Computed values

Formula & Symmetry & Case & Method & Remark & Result \\
\hline
interstitial nitrogen at the Σ = 5 (310)[001] symmetrical tilt grain boundary in fluorite-type NiSi2 & - & 1 solute atom per 0.92 nm² & RPBE & not checked against measurements & segregation energy from an interstitial site in bulk NiSi2 (negative if bound) (most stable site) -1.62 eV \\
N occupying the oxygen site in amorphous 10:1:1 In-Ga-Zn oxide & - & O site, first coordination shell in the undefected structure: 3 In at 2.09, 2.15, 2.18 Å & HSE06 (relaxed in HSE06) & a learned potential made the glass; not checked against measurements, and a related check on crystals missed; the RPA puts such levels lower in energy; one site in one model & transition level below conduction band (+1/-1) 0.44 eV \\
polar orthorhombic (Pca21) Hf0.5Zr0.5O2 with Ca on 3.12% of the cation sites and compensating vacancies on 1.56% of the O sites & - & (111) film at 0% biaxial strain, one quasi-random Zr16Hf15CaO63 cell, lowest unconstrained path found for polarization reversal in 32 formula units & HSE06 on r2SCAN+rVV10 geometries & not checked against measurements & switching barrier 43.0 meV per formula unit \\
polar orthorhombic ZrO2 (space group 29) with cation-site Sr at 3.12% and compensating O vacancies on 1.56% of the O sublattice & - & (001) thin film, +1% epitaxial strain, one Zr31SrO63 SQS supercell, lowest unconstrained path found for ferroelectric switching of 32 f.u. & HSE06 on r2SCAN+rVV10 geometries & - & calculated band gap (at the transition state) 5.10 eV \\
polar orthorhombic ZrO2 (space group 29) with cation-site Mg at 3.12% and compensating O vacancies on 1.56% of the O sublattice & - & (111) film, +1% biaxial strain, Zr31MgO63 SQS cell, homogeneous polarization switching via the tetragonal phase & r2SCAN meta-GGA & not checked against measurements & switching barrier 26.5 meV per formula unit; energy of the reversed state relative to the start, with the dopants left in place 7.1 meV per formula unit; spontaneous polarization (half the charge switched along c) 44.6 μC/cm² \\
gas-phase reaction AsH2(tBu) + NH3 → AsH(tBu)(NH2) + H2 & - & - & ωB97M(2)//PBE0-D3(BJ) & not checked against measurements & reaction enthalpy at 298 K 36.8 kJ/mol \\
the gas-phase reaction Ba(iPrCp)2 → Ba(iPrCp) + iPrCp & - & - & r2SCAN-D4//PBE0-D3(BJ) & not checked against measurements & bond dissociation enthalpy at 298 K 356.8 kJ/mol \\
diamond-cubic Ge & - & migration of the H interstitial, path: the lowest for long-range travel, charge -1 & r2SCAN meta-GGA & this method missed its lab check & migration volume (positive if pressure raises the barrier) 0.3 Å³; slope of the migration barrier with tensile biaxial strain in the (001) plane -2 meV/%; slope of the migration barrier with tensile strain under uniaxial stress along [110] (minimum over orientations) -19 meV/%; slope of the migration barrier with tensile strain under uniaxial stress along [110] (maximum over orientations) 17 meV/% \\
the gas-phase reaction Pd(Me-amd)2 + H2O → Pd(OH)(Me-amd) + HMe-amd & - & Me-amd: N,N'-dimethylacetamidinato & transition-state theory on CCSD(T)//PBE0-D3(BJ) & not checked against measurements; the saddle lies below the separated products; the barrier from the reactants' complex may be much higher & log10 of the rate per molecule in s⁻¹ under 100 Pa of the co-reactant (200 °C) -6.7; log10 of the rate per molecule in s⁻¹ under 100 Pa of the co-reactant (300 °C) -3.8; log10 of the rate per molecule in s⁻¹ under 100 Pa of the co-reactant (400 °C) -1.7 \\
the gas-phase dissociation SiMe3Cl⁺ → SiMe3⁺ + Cl & - & - & ωB97M-V//ωB97X-D3(BJ) & not checked against measurements & dissociation energy at 0 K 1.43 eV \\
alpha-AlF3 (01-12) slab with one surplus AlF3 formula unit on the surface & - & ligand transfer F* + AlCl(CH3)2 → CH3* + AlFCl(CH3), which hands CH3 to the added Al atom (originally bonded to 5 F), cell area 1.92 nm² & RPBE//r2SCAN+rVV10 & not checked against measurements & adsorption energy before reaction (negative if bound) -1.02 eV; reaction energy (from the separated reactants to the separated products) -0.19 eV; reaction energy (from the separated reactants to the adsorbed products, before desorption) -0.04 eV; desorption energy of the gaseous product -0.15 eV \\
a-In–Ga–Zn–O with cation ratio In:Ga:Zn = 5:1:6 & - & Zn atom (with a share of the trapped electrons; neighbours O at 1.93, 2.00 and 2.07 Å; nearest metal In at 2.54 Å; 1.54 Å from the defect) at an O vacancy (charge 0; the missing O was bonded to 1 In and 3 Zn; nearest metals In at 1.5 Å, Zn at 1.5 Å, Zn at 2.4 Å, Zn at 2.9 Å and In at 3.5 Å) & r2SCAN meta-GGA & not checked against measurements; a learned potential made the glass; it may ionize in a larger cell; with the core hole its sign may differ & initial-state Zn 1s binding-energy shift (relative to its element's mean in the defect-free film) 0.52 eV; initial-state Zn 1s binding-energy shift (relative to the same atom without the defect) 0.86 eV \\
wurtzite GaN & - & Ga_{i} defect, charge +2, spin 1/2, about C3v symmetry, nucleus: N with 4 Ga at 1.94 to 1.95 Å, 4.91 Å from the atom with the most spin, mean of 3 alike & HSE06 hybrid DFT & - & isotropic ¹⁴N hyperfine coupling a 3.91 MHz; axial ¹⁴N hyperfine coupling b (A∥ = a + 2b) 0.41 MHz; quadrupole coupling eQVzz/h of ¹⁴N 0.18 MHz; field-gradient asymmetry η 0.17; net spin on the atom (in its Voronoi cell) 0.009 electrons; net s spin on the atom (in its PAW sphere) 0.001 electrons \\
native oxide of molybdenum, modeled as amorphous MoO3 with 4.1 OH per nm² & - & reaction [C4H9S]* + Hf(NMe2)4 → NMe2* + [C4H9S]Hf(NMe2)3 (Hf(NMe2)4 = tetrakis(dimethylamido)hafnium) at a full inhibitor layer of butanethiol (bound by BuSH + OH* → C4H9S* + H2O; 4.1 per nm²), less one molecule per cell,, 1.46 nm² supercell, gas pressure 10 Pa & transition-state theory on optB88-vdW//r2SCAN+rVV10 & not checked against measurements; in the adsorbed product the ligand only bridges to the surface; no saddle was found; one patch of a glass that a learned potential made; the products lie above the transition state; with estimated vibrations & log10 of the net rate per site in s⁻¹, ignoring competing reactions (150 °C) -7.2; log10 of the net rate per site in s⁻¹, ignoring competing reactions (250 °C) -5.1; log10 of the net rate per site in s⁻¹, ignoring competing reactions (350 °C) -3.7 \\
the gas-phase dissociative electron attachment e⁻ + Nb(NMe2)4 → Nb(NMe2)3⁻ + NMe2 & - & - & B2GP-PLYP-D3(BJ)//ωB97X-D3(BJ) & not checked against measurements; a ground state's spin is unsure & thermochemical threshold energy at 0 K 3.57 eV \\
HfO2 & Pca21, No. 29 & (Ti_{Hf} + F_{O}) complex, lowest-energy configuration for each charge state & DD-r2SCAN & not checked against measurements & lowest principal value of the elastic dipole (positive if it expands the crystal) (charge +1, Fermi level at the valence band top) -11.4 eV; middle principal value of the elastic dipole (positive if it expands the crystal) (charge +1, Fermi level at the valence band top) -5.3 eV; highest principal value of the elastic dipole (positive if it expands the crystal) (charge +1, Fermi level at the valence band top) -1.7 eV \\